crystal  space group  system  functional  result
Pb4Zr3TiO12  I4mm  -  r2SCANh  atomic volume 14.1 Å³/atom
MgBe2Te3  Cmc21  -  DFT (r2SCAN)  modulus of rigidity (G) 27 GPa; modulus of elasticity in tension 69 GPa
CuNi3O6  P-1  double counting: following, bands: pbesol, kelvin: 600  PBEsol+DMFT at 600 K, paramagnetic  band gap of the paramagnetic state from DMFT 0.0 eV; DMFT long-time local moment along one axis in the paramagnetic state, maximum over sites 0.97 μB; max. local √⟨m_z²⟩ (DMFT) 1.40 μB
NaAlPH (11-20) surface  P63mc  -  DFT (r2SCAN)  E_surf 0.81 J/m2